* baddeleyite-type hafnium oxide, complex of substitutional Y on the Hf site and substitutional In on the Hf site, charge -1, spin 1/2, about C1 symmetry, nucleus: Hf with 7 O at 2.03 to 2.24 Å, 2.13 Å from the atom with the most spin: HSE06 (remark: this charge is never the stable one; the isotropic part lacks core polarization) isotropic hyperfine coupling constant of ¹⁷⁷Hf -16.8 MHz, ¹⁷⁷Hf dipolar HFC A_dip (A∥ = A_iso + 2A_dip) 0.25 MHz